Computed values

Compound	Symmetry	Case	Method	Remark	Result
an extra Ru atom in amorphous La2O3	-	charge +2, mean over cells	r2SCAN meta-GGA	a learned potential made the glass	QTAIM charge of Ru at the start of migration 0.95 e; M_tot at the migration IS 2 μ_B; Ru nearest-neighbor distance before migration 1.95 Å; elastic strain energy of the glass network at the start of migration 1.50 eV
elementary step CHCHCHCHCH* + O* → CHCHCHCHC* + OH* on Ir(111)	-	-	harmonic transition-state theory on optB88-vdW//rev-vdW-DF2	the same calculation in rev-vdW-DF2 missed its lab check on barriers	log10 of the forward rate constant in site⁻¹ s⁻¹ at 200 °C and unit coverages -1.0; log10 of the forward rate constant in site⁻¹ s⁻¹ at 300 °C and unit coverages 1.5; log10 of the forward rate constant in site⁻¹ s⁻¹ at 400 °C and unit coverages 3.3; base-10 logarithm of the per-site reverse rate constant in s⁻¹ at 300 °C and unit coverages 1.7
zinc-blende GaP	F4̄3m	point defect W_Ga, 1E20 defects/cc, defect charge -1, free-carrier scattering off	r²SCAN + T-matrix and Boltzmann transport	this method missed its lab check on dopants that give free carriers; the defect's scattering is probably a little low	lattice thermal conductivity κL at 200 K 57.7 W/mK; lattice thermal conductivity κL at 400 K 32.6 W/mK; lattice thermal conductivity κL at 600 K 23.4 W/mK
Σ11 (332)[1-10] symmetric tilt grain boundary in diamond-cubic Si	-	-	r2SCAN meta-GGA	from thin grains and few k-points, so it can be tenths of an eV off; may depend on the cell's size	highest occupied level relative to the bulk valence band maximum -0.06 eV; lowest unoccupied level relative to the bulk conduction band minimum -0.03 eV
BaIrIn₄	Pmma	structure optimized with r2SCAN, axes chosen so that a > c > b	LAK + Boltzmann transport with a constant mean free path	the same calculation in r2SCAN missed its lab check	apparent Hall density at T = 295 K based on the magnitude of the average RH 0.587 ×10²² cm⁻³; μH/λ at 295 K (mean free path λ in nm) 3.76 cm2/V·s
CoSi	P2₁3	point defect S_Si	r2SCAN meta-GGA	not checked against measurements	defect formation energy relative to the lowest-energy S site at the Co-rich limit where a native defect becomes spontaneous 0.00 eV; defect formation energy relative to the lowest-energy S site at the Si-rich limit where a native defect becomes spontaneous 0.00 eV; formation energy above that of the most favorable S site, for chemical potentials at the middle of their allowed range 0.00 eV
the gas-phase reaction HfCp2Cl2 + HF → HfCpFCl2 + CpH	-	-	transition-state theory on CCSD(T)//PBE0-D3(BJ)	not checked against measurements; the barrier from the reactants' complex may be much higher	log10 of the rate per molecule in s⁻¹ at a co-reactant partial pressure of 100 Pa and 200 °C -8.1; log10 of the rate per molecule in s⁻¹ at a co-reactant partial pressure of 100 Pa and 300 °C -6.2; log10 of the rate per molecule in s⁻¹ at a co-reactant partial pressure of 100 Pa and 400 °C -4.9
pseudomorphic Ta/Au(100)	-	-	RPBE	the same calculation in r2SCAN+rVV10 missed its lab check on wetting; a layer relaxed to another structure in this method	ΔE per atom for adding monolayer 2 from unstrained bulk metal -0.42 eV; ΔE per atom for adding monolayer 3 from unstrained bulk metal 0.25 eV
the reaction NiI* → Ni* + I* on Ni-terminated δ-Ni2Si(100) (axes b < a < c)	-	-	rev-vdW-DF2	this method missed its lab check; no saddle was found on the path	barrier along the proposed path, relative to the adsorbed reactant 0.67 eV
vacancy-compensated Zn-substituted B1-Al₀.₇₅Sc₀.₂₅N (dopant cation fraction 18.8%, 6.25% of N sites empty)	-	zero stress, one Al₂₇Sc₁₂Zn₉N₄₅ special quasirandom structure (SQS)	r²SCAN+rVV10	-	V per cation 18.87 Å³
a 3-atom Rh cluster on Ru(0001)	-	lowest flat-lying form	r²SCAN+rVV10	-	minimum Rh-Rh interatomic distance in the cluster 2.61 Å; nearest-neighbor distance to a surface Ru atom 2.51 Å; net Bader charge of the cluster -0.34 e; net spin magnetisation of the cluster by Hirshfeld partitioning 2.1 μ_B; cluster–support adhesion energy, E_adh (gas-phase cluster fixed in the adsorbed geometry as reference, positive for binding) 10.42 eV
Si–F hydrolysis of Si(OH)₃-F (aqueous, H₃PO₄-assisted)	-	3 extra explicit H2O, [etchant] = 1 M, associative pathway	ωB97M-V/C-PCM//B3LYP-D4	this method missed its lab check; the change with temperature is unreliable	log10 of the Eyring rate constant per bond (s⁻¹) at 80 °C and 1 M etchant -0.7; log10 of the Eyring rate constant per bond (s⁻¹) at 160 °C and 1 M etchant -0.2
clean (101̄0) surface of AlN	-	etch step Cl2(g) → Cl (on 1 Al and 1 N) + Cl (on 1 Al) (Cl2 breaking its Cl-Cl bond), 0.93 nm² slab cell	rev-vdW-DF2//r²SCAN+rVV10	not checked against measurements	binding energy of the reactant on the surface before reaction (negative if bound) -1.22 eV; energy of the product relative to the separated reactants -2.91 eV
TiO₂ (anatase, 8 f.u. cell, 1 Si in place of Ti)	-	epitaxial (001) film at 0% misfit strain, P4̄2m symmetry, undistorted anatase axes with a ≤ b, single-domain state at 0 K, strain held fixed	r²SCAN+rVV10 with its own Born charges and ε∞	this method missed its lab check	εs along a 41.1; static dielectric tensor component εbb 41.1; c-axis static dielectric constant 22.8
alpha-quartz SiO₂	P3₂21	(Oᵢ–As_Si) defect complex, charge 0, spin 1/2, about C1 symmetry, nucleus: Si with 4 O at 1.61 Å, 3.25 Å from the atom with the most spin	DD-PBE0 on HSE06 geometries	the isotropic part lacks core polarization	²⁹Si isotropic hyperfine coupling constant 0.16 MHz; anisotropic part b of the silicon-29 hyperfine interaction (where A∥ = a + 2b) -0.42 MHz
Ga-Zn-O in the amorphous phase (Ga:Zn at. ratio 2:1)	-	O atom (bonded to 2 Ga and 1 Zn; 3.08 Å from the defect) at interstitial H (charge -1; as H on metal; nearest metals Ga at 1.7 Å, Ga at 1.8 Å, Ga at 3.2 Å, Ga at 3.3 Å and Ga at 3.6 Å)	r2SCAN meta-GGA	such values missed their lab check; a learned potential made the glass; usually not the lowest form at this charge; includes a lasting rearrangement of the glass	¹⁷O NMR quadrupolar coupling parameter C_Q -5.06 MHz; quadrupolar asymmetry parameter ηQ 0.76
amorphous phase of InGaZnO₄ (270 K/ps quench)	-	In atom (bonded to 6 O; 2.84 Å from the defect) at interstitial H (charge +1; as a hydroxyl; nearest metals Zn at 2.5 Å, In at 2.8 Å, In at 2.8 Å, Ga at 3.0 Å and In at 3.1 Å)	HSE06 on r²SCAN geometries	such values missed their lab check, which had only other elements; a learned potential made the glass; the sign means little, as η is near 1	¹¹⁵In quadrupolar coupling constant C_Q 127 MHz
the reaction SiFI3* → SiI3* + F* on Si-terminated MnP-type RhSi(011) (axes b < a < c)	-	-	harmonic transition-state theory on optB88-vdW//rev-vdW-DF2	the same calculation in rev-vdW-DF2 missed its lab check on barriers; the path may rise further; only an estimate, as no saddle converged; a reactant or product has no intact minimum; further bonds break past the saddle	log10 of the rate constant of the forward reaction in s⁻¹ at 200 °C 8.9; log10 of the rate constant of the forward reaction in s⁻¹ at 300 °C 9.5; log10 of the rate constant of the forward reaction in s⁻¹ at 400 °C 10.0; log10 of the reaction probability per gas-surface collision at 300 °C -0.1
aqueous cleavage of the Ge-O bond of Ge(OH)3-OSiH3 (a cluster model of SiGe's oxide) by acetic acid	-	3 extra explicit H2O, [etchant] = 1 M, associative pathway	PBE0-D3(BJ)/SMD//B3LYP-D4	this method missed its lab check; the change with temperature is unreliable	log10 of the Eyring rate constant per bond (s⁻¹) at 80 °C and 1 M etchant 3.0
bilayer of α-In2Se3 (fourfold side down) on α-In2Se3 (fourfold side up) midway between AcBbA BcCaB and AcBbA CaAbC stacking	-	out-of-plane pressure of 0.5 GPa, stacking labeled bottom to top, anions in uppercase	optB86b-vdW	not checked against measurements; a layer's own planes slip at some shifts, so it may keep its form only by symmetry; sensitive to the choice of valence shells	energy (enthalpy) relative to AcBbA BcCaB stacking 27.01 meV per unit cell; vertical distance between the nearest atomic planes of adjacent layers 3.071 Å
wurtzite CoO(0001) with 5.7 bridging OH per nm² (a model of native cobalt oxide)	-	MoCl5 adsorbed on a full inhibitor layer of acetylacetone (enol) (bound by Hacac + OH* → C5H7O2* + H2O; 2.8 per nm²), less one molecule per cell,, 1.40 nm² surface unit cell, gas-phase pressure of 10 Pa	transition-state theory on optB88-vdW//r²SCAN+rVV10	not checked against measurements; a surface atom is drawn up, over an unknown barrier; its electronic state is in doubt; this method nearly closes the oxide's gap; with estimated vibrations	common logarithm of the fraction of sites occupied by the intact molecule at equilibrium at 400 °C, disregarding reactions 0.0
β-Si3N4(0001) with 6.0 F and 6.0 NH per nm²	-	-	HSE06//r²SCAN+rVV10	this level lies at the slab's back; a thin slab's edges, which may be those of its other face	EC relative to E_vac -1.87 eV
β-Ga2O3	C2/m	Cr on Ga's site, charge +1, spin 1, on the Ga site with 6 O at a mean 2.00 Å, about Cs symmetry, nucleus: Cr with 6 O at 1.85 to 2.02 Å, part of the defect and with the most spin	PBEsol on HSE06 geometries	-	spin-up minus spin-down electron count in the atom's Voronoi cell 1.940 electrons
In-Ga-O in the amorphous phase (In:Ga at. ratio 1:2)	-	O atom (neighbours Ga at 1.98 Å (which has 5 O), Ga at 2.03 Å (4 O), In at 2.23 Å (7 O), In at 2.27 Å (5 O); 2.59 Å from the defect) at an O vacancy (charge +1; the missing O was bonded to 3 Ga; nearest metals Ga at 1.8 Å, Ga at 2.0 Å, Ga at 2.2 Å, In at 3.3 Å and Ga at 3.4 Å)	LAK on r²SCAN geometries	not checked against measurements; a learned potential made the glass; this form is never the stable one in HSE06	oxygen-17 isotropic hyperfine coupling (HFC) -62.9 MHz; smallest-magnitude ¹⁷O A-tensor principal component -49.0 MHz; oxygen-17 principal hyperfine parameter A of intermediate magnitude -49.4 MHz; largest-magnitude ¹⁷O A-tensor principal component -90.2 MHz
[Cu(SO₃)(H₂O)]⁻(aq)	-	linear, singlet, ligand bound by 1 S; ligand, in any protonation state: sulfite	B3LYP-D4/C-PCM with no outer waters	-	length of the copper–sulfur bond to the ligand 2.179 Å; d(Cu–OH2) 1.948 Å
amorphous Al₂O₃ bearing 7.2 fluorine atoms per square nanometer	-	surface Al atom (bonded to 4 O and F, and to O of the adsorbate; 1.7 Å below the adsorbate-free surface's top heavy atom) beside intact adsorbed acetic acid, 0.90 nm⁻² coverage	r²SCAN on r²SCAN+rVV10 geometries	one small patch, and a learned potential made the glass; the surface is metastable, as it has a lower form	ground-state q_Bader(Al) 2.53 e; net Bader charge of the core-ionized aluminum atom, core-hole charge included 3.00 e
rutile TiO₂	-	point defect Ga_Ti, charge 0, spin 1/2, about C1 symmetry, nucleus: Ti with 6 O at 1.84 to 2.14 Å, 2.14 Å from the atom with the most spin	HSE06 hybrid DFT	-	p contribution to the site's PAW-sphere spin magnetisation -0.003 electrons; integrated d spin density inside the atomic PAW sphere -0.019 electrons
the gas-phase dissociative electron attachment e⁻ + Ga(MeCp)Me2 → Ga(MeCp)Me⁻ (rearranged) + CH3	-	-	PBE0-D3(BJ)//ωB97X-D3(BJ)	not checked against measurements	thermochemical threshold at 0 K 1.54 eV
carbon atom replacing sulfur in a free-standing 2H-WS₂ monolayer	-	-	dielectric-dependent range-separated hybrid r²SCAN	such values missed their lab check	acceptor ionization energy (0/1−) 1.67 eV; Ec − ε(0/1−) 1.25 eV; ε(0/-1) − E_vac -4.76 eV
W (110), bare	-	tetrakis(dimethylamido)hafnium adsorbed on a full inhibitor layer of HCOOH (bound by HCOOH → CHO2* + ½ H2; 7.4 per nm²), less one molecule per cell,, in-plane cell area 1.48 nm²	transition-state theory on optB88-vdW//r²SCAN+rVV10	not checked against measurements; a better pose may have been missed; with estimated vibrations	kB T² d ln k_des/dT for molecular desorption at 250 °C 0.94 eV; log10(k_des/s⁻¹) for molecular desorption at 150 °C 7.9; log10(k_des/s⁻¹) for molecular desorption at 250 °C 10.0; log10(k_des/s⁻¹) for molecular desorption at 350 °C 11.5
a-InGaZnO (In:Ga:Zn = 2:1:1)	-	O atom (bonded to 3 In and 1 Ga at 1.94 to 2.33 Å), no defects, quench #2	LAK on r²SCAN geometries	such values missed their lab check; a learned potential made the glass	¹⁷O NMR quadrupolar coupling parameter C_Q -1.27 MHz
CuAl₂	I4/mcm	point defect Zn_Al	RPBE + defect scattering theory	not checked against measurements	Tr(Δρ0)/(3c) (c → 0) 0.681 μΩ cm per at.%